DFT results

crystal; case; method; remark; initial-state Mo 3d binding-energy shift caused by the defect (one atom 2.3 Å from the defect's centre) [eV]; initial-state Mo 3d binding-energy shift caused by the defect (one atom 2.4 Å from the defect's centre) [eV]; initial-state Mo 3d binding-energy shift caused by the defect (one atom 2.5 Å from the defect's centre) [eV]; initial-state S 2p binding-energy shift caused by the defect (mean over 2 atoms 3.0 Å from the defect's centre) [eV]; initial-state S 2p binding-energy shift caused by the defect (one atom 3.1 Å from the defect's centre, the lower in value of 2 sorts there) [eV]; initial-state S 2p binding-energy shift caused by the defect (mean over 2 atoms 3.1 Å from the defect's centre, the higher in value of 2 sorts there) [eV]
amorphous HfO2 film on a monolayer of MoS2; "S vacancy (charge -2; spin moment 2 μB; 1.5 Å into the monolayer MoS2 from the interface; nearest its centre are Mo at 2.3 Å, Mo at 2.4 Å and Mo at 2.5 Å) in a stack"; PBEsol on HSE06+D3(BJ) geometries; "atoms' shifts narrowly missed their lab check; one small model of the interface"; -1.26; -1.22; -1.24; -0.69; -1.00; -0.68